First-principles data

When orthorhombic PbSnSSe [Amm2, No. 38] (at 2 GPa) is calculated with r2SCAN, the calculated band-gap energy is 0.8 eV.

When GeSiO4 [Cmmm] is calculated with PBEsol, the harmonic average of the effective mass of holes over crystal directions is 1.254 mₑ.

We ran PBE on MnZn4 [Im-3m] (-1% uniaxial strain along [001]) (remark: not the ground state) and found that its magnetic moment is 0.0 μB/atom.

When Cr4N3 [I4/mmm] is calculated with PBEsol (remark: doubtful), the density of states N(E) averaged over approximately EF ± 0.2 eV is 0.954 states/eV per atom, the spin polarization near the Fermi level is 16.93 % and the maximum atom-resolved spin moment is 1.838 μ_B.

When orthorhombic lead zirconate titanate 50/50 [Pmm2, No. 25] (-4.5% uniaxial strain along [010]) is calculated with PBEsol, the volume is 14 Å³/atom.

We ran PBE on trigonal TiMoS₃Se [P3m1, No. 156] (remark: doubtful) and found that its density of states N(E) averaged over approximately EF ± 0.2 eV is 0.184 states/eV per atom.

When Al4PSb3 [P-4m2] (+3% shear strain between [001] and [110]) is calculated with PET-MAD-S 1.6 (machine-learned potential), the ΔE vs. the undeformed cell is 3.007 meV/atom and the shearing stress is 1.227 GPa.

When monoclinic SnGe₄Se₂Te₃ [Cm, No. 8] is calculated with LAK (remark: doubtful: it includes the strain energy of another functional's geometry), the formation energy per atom is 0.0 eV per atom.